Simulation summary

crystal; space group; system; theory; remark; result
ordered In0.75Ga0.25P; #166; pressure: 1.5 GPa; TASK; doubtful; density of states N(E) averaged over approximately EF ± 0.2 eV 0.426 states/eV per atom
CrPt2; #63; -; r²SCAN; -; "density of states N(E) averaged over approximately EF ± 0.2 eV 1.157 states/eV per atom; spin polarization near EF 54.55 %; largest atomic spin magnetic moment 3.211 μ_B"
Sc2SbSe; #166; -; PBEsol; -; "density of states N(E) averaged over approximately EF ± 0.2 eV 0.478 states/eV per atom; mean carrier speed at the Fermi energy 4.906 10⁵ m/s; G_VRH 46.18 GPa; polycrystalline Young's modulus (Hill) 116.1 GPa; elastic stiffness c11 133.7 GPa; elastic stiffness c12 39.33 GPa"
Cu5NiSn2; R3m; -; PBEsol; -; density of states N(E) averaged over approximately EF ± 0.2 eV 0.308 states/eV per atom
BaRh2B2; #139; -; WC; -; density of states N(E) averaged over approximately EF ± 0.2 eV 0.253 states/eV per atom
Ru2B3; P63/mmc; +2% biaxial strain in the (11-20) plane, other dimensions held; OFR2; -; "density of states N(E) averaged over approximately EF ± 0.2 eV 0.221 states/eV per atom; elastic strain energy 17.77 meV/atom; direction-averaged in-plane stress σip (positive for tension) 14.76 GPa"
Fe7Pd2; P-3m1; -; PBEsol; -; "density of states N(E) averaged over approximately EF ± 0.2 eV 0.966 states/eV per atom; spin polarization near EF -69.63 %; largest atomic spin magnetic moment 2.776 μ_B; magneto-crystalline anisotropy energy per atom (positive values indicate an easy axis) -0.017 meV/atom; uniaxial magnetocrystalline anisotropy constant Ku (positive for easy axis) -0.222 MJ/m³; orbital magnetic moment of the most magnetic element 0.052 μ_B"
Cu3BiS4; #215; -; r2SCAN-L; -; density of states N(E) averaged over approximately EF ± 0.2 eV 0.697 states/eV per atom
Ca4AgSnN2; #38; [001] axis strained uniaxially by -1.2%; r2SCAN-L; -; density of states N(E) averaged over approximately EF ± 0.2 eV 0.261 states/eV per atom
KHgBr3; #221; lattice fixed to that of TlHgBr3; r²SCAN; -; density of states N(E) averaged over approximately EF ± 0.2 eV 0.145 states/eV per atom
Sr5Ag; #123; (100) plane strained biaxially by -1%; HISS; -; "density of states N(E) averaged over approximately EF ± 0.2 eV 0.926 states/eV per atom; elastic strain energy 0.883 meV/atom; direction-averaged in-plane stress σip (positive for tension) -0.333 GPa"
Pd4CuIn5; P3m1; -2% biaxial strain in the (0001) plane; r²SCAN; -; "density of states N(E) averaged over approximately EF ± 0.2 eV 0.407 states/eV per atom; elastic strain energy 2.993 meV/atom; direction-averaged in-plane stress σip (positive for tension) -1.265 GPa"